Calculated properties

Calculations on the Al adatom on the CsCl-type RhAl(210) surface with Al termination (ideal cut, lowest-energy termination) with RPBE (remark: not checked against measurements) yield an effective formation energy (against the bulk, stoichiometric crystal at 300 °C) of 1.21 eV.
With rev-vdW-DF2, we obtain for the band of the antisymmetric C-H stretch of CH2 bonded to C and S (mixed with the antisymmetric C-H stretch of CH3 bonded to C; one mode per cell) at the reacting site after the step EtSH → SEt* + H* (EtSH dissociates at a bond to H) on uncovered (0001) face of ruthenium (1.0 nm² cell) (remark: the product may have lower forms) a mean length of the stretching bonds of 1.102 Å.
With HSE06 on r2SCAN geometries, we obtain for an O atom (neighbours Ga at 1.98 Å (which has 4 O), In at 2.10 Å (5 O), Zn at 2.14 Å (4 O), In at 2.18 Å (5 O); 2.45 Å from the defect) at interstitial H (charge -1; as H on metal; nearest metals Zn at 1.7 Å, Ga at 1.8 Å, Zn at 2.7 Å, Ga at 2.9 Å and Zn at 3.0 Å) in amorphous InGaZnO4 (remark: such values missed their lab check; a learned potential made the glass; usually not the lowest form at this charge) a quadrupole coupling C_Q of ¹⁷O of 3.24 MHz and a field-gradient asymmetry η of 0.46.
Calculations on a phosphorus interstitial (P_{i}) in ordered In0.125Al0.875N (Cm, No. 8) (an ordered alloy) with r2SCAN with HSE06 band edges (remark: a lower state may be missing; the guest may have taken a host atom's site) yield a highest stable charge of 5 e.
Calculations on a Zn atom (bonded to 4 O; 3.62 Å from the defect) at an O vacancy holding two H (charge +2; as one H on metal and a hydroxyl; the missing O was bonded to 3 In; nearest metals In at 2.1 Å, In at 2.2 Å, In at 2.9 Å, Zn at 3.5 Å and In at 3.6 Å) in a-InZnO (In:Zn = 1:5) with LAK on r2SCAN geometries (remark: such values missed their lab check; a learned potential made the glass) yield a quadrupole coupling C_Q of ⁶⁷Zn of 23.4 MHz.
Calculations on a surface Hf atom (bonded to 6 O, and to Cl of the adsorbate; 2.0 Å below the adsorbate-free surface's top heavy atom) beside reacted SiMe3Cl (split into C3H9Si (on O) and Cl (on Hf)) on (-111)-oriented monoclinic HfO2 after surface hydroxylation (2.3 × 10¹⁴ terminal and 2.3 × 10¹⁴ bridging OH groups/cm²) (coverage 0.76 per nm²) with r2SCAN on r2SCAN+rVV10 geometries (remark: other products may be lower) yield a Bader charge of Hf (ground state) of 2.62 e and a Bader charge of Hf (with the core hole, counting its charge) of 2.74 e.
Calculations on SiH2CH3 adsorbed on Ni/Si-terminated NiSi(111) with rev-vdW-DF2 (remark: this method missed its lab check) yield a formation energy (against CH4(g), SiH4(g) and H2(g)) of -0.72 eV.
With r2SCAN, we obtain for an In atom (bonded to 6 O; 3.04 Å from the defect) at interstitial H (charge -1; as a hydroxyl; nearest metals Ga at 2.4 Å, In at 2.5 Å, In at 2.6 Å, Zn at 2.7 Å and In at 3.0 Å) in amorphous InGaZnO_x (In/Ga/Zn molar ratio 2/1/1) (remark: such values missed their lab check, which had only other elements; a learned potential made the glass; it may ionize in a larger cell; metals trap two of the electrons, and in HSE06 such forms are almost never as stable as charge +1) a quadrupole coupling C_Q of ¹¹⁵In of 192 MHz and a field-gradient asymmetry η of 0.64.
Calculations on the perovskite phase of SrZrO3 ((001) film at -1% biaxial strain, space group P21/m, pseudocubic axes a ≤ b, single domain at 0 K and fixed strain) with LDA (remark: not checked against measurements) yield a mean static permittivity of 30.3, a static permittivity normal to the film of 33.2, a static permittivity along a of 26.8, a static permittivity along b of 30.9 and a static permittivity along c of 33.2.
Calculations on Zn_Sc at the Σ5 (210)[001] STGB in L1₂ Al3Sc (substituting on the most compressed Sc site, one solute atom per 1.12 nm²) with r2SCAN (remark: not checked against measurements; the solute relaxes over 1 Å off that site) yield a segregation energy from a substitutional site in bulk Al3Sc (negative if bound) of -0.98 eV.
With r2SCAN+rVV10, we obtain for a neutral Mg atom on Ga's site in H-covered GaN(0001)-2×2 with N adatoms (1.05 nm² cell) (remark: this method missed its lab check; the polar slab has an unscreened field) a segregation energy from the fifth atomic layer to the third atomic layer (negative if favourable) of -0.54 eV.
Calculations on the gas-phase dissociative electron attachment e⁻ + RhCp(CO)(CNMe) → Rh(CO)(CNMe) + Cp⁻ (CNMe: methyl isocyanide) with r2SCAN-D4//ωB97X-D3(BJ) (remark: not checked against measurements) yield a thermochemical threshold energy at 0 K of 1.96 eV.